Calculations on ZnInIO6 (P42nm) with HSE06+D3 yield a computed energy band gap of 2.69 eV.